BaSb2Te4 in Cmcm, (111) surface
functional: r²SCAN+rVV10
surface energy: 0.38 J/m^2